Computed values

We ran r2SCAN+rVV10 on an InBi (001)/YNi2 (100) junction, lattice match 3 and found that its interface separation energy is 2.06 J m-2, its shortest nearest-neighbour distance across the interface is 2.60 Å and its work function of InBi minus that of YNi2 is 1.85 eV.
We ran r2SCAN+rVV10 on a NbSe2 (0001)/Ag3PSe4 (110) junction (remark: this method failed a lab check: work of separation) and found that its interface separation energy is 0.286 J m-2.
We ran r2SCAN+rVV10 on a CaCl2 (010)/hexagonal MoTe2 (0001) junction, lattice match 2 and found that its interface separation energy is 0.159 J m-2, its shortest nearest-neighbour distance across the interface is 3.52 Å and its interfacial dipole shift is 0.471 eV.
We ran r2SCAN+rVV10 on Mo (110) on an YF3 (111) substrate (remark: this method failed a lab check: a work of adhesion's change between two substrates) and found that its work of interfacial separation per unit area is 0.850 J m-2, its interfacial work of adhesion (bounded above by 2γ of the metal) is 0.853 J m-2 and its Young's contact angle is 138 °.
When an Al (111)/TaRu (101) junction is calculated with r2SCAN+rVV10, the interface separation energy is 3.62 J m-2, the shortest nearest-neighbour distance across the interface is 2.45 Å and the work function of Al minus that of TaRu is -0.558 eV.
When Fm-3m Pt(110) on P21/m TaSe3(001), fit 2 is calculated with r2SCAN+rVV10, the interface separation energy is 1.95 J m-2, the shortest nearest-neighbour distance across the interface is 2.33 Å and the work function of Pt minus that of TaSe3 is -0.146 eV.
When an AlP (100)/LaCuOSe (102) junction is calculated with r2SCAN+rVV10, the interface separation energy is 1.25 J m-2, the shortest nearest-neighbour distance across the interface is 1.77 Å and the interfacial dipole shift is 1.58 eV.
We ran r2SCAN+rVV10 on F-43m ZnS(100) on Pca21 Bi2MoO6(100) and found that its interface separation energy is 1.14 J m-2, its shortest nearest-neighbour distance across the interface is 1.95 Å and its interfacial dipole shift is 1.19 eV.